Computed values

| Formula | Symmetry | System | Theory | Remark | Arrhenius activation energy at 300 °C of the net-transport (not tracer) diffusivity of whole formula units (in the basal plane) [eV] | Log10 of the net-transport (not tracer) diffusivity of whole formula units in cm²/s at 100 °C (in the basal plane) | Log10 of the net-transport (not tracer) diffusivity of whole formula units in cm²/s at 300 °C (in the basal plane) | Log10 of the net-transport (not tracer) diffusivity of whole formula units in cm²/s at 400 °C (in the basal plane) |
|---|---|---|---|---|---|---|---|---|
| tungsten silicide WSi₂ | I4/mmm | stoichiometric composition | RPBE + transition-state theory with r2SCAN vibrations | the same calculation in r2SCAN missed its lab check on diffusion in compounds; may not be converged with the cell's size; a lower path may exist | 5.92 | -78.5 | -50.6 | -42.9 |